Computed values

Task: estimate the harmonic transition-state theory on optB88-vdW//rev-vdW-DF2 result for the reaction CCHCHCHCCHC* → CCHCHCHC* + CHC* on Ir(111) (remark: the same calculation in rev-vdW-DF2 missed its lab check on barriers).
Answer: log10 k_fwd (s⁻¹) at 200 °C -1.4, log10 k_fwd (s⁻¹) at 300 °C 1.4, log10 k_fwd (s⁻¹) at 400 °C 3.4 and 300 °C reverse rate constant per site at unit coverages, log10(k/s⁻¹) 1.5

Task: estimate the ωB97M-V//PBE0-D3(BJ) result for gaseous In(MeCp).
Answer: multiplicity of the most stable spin state 1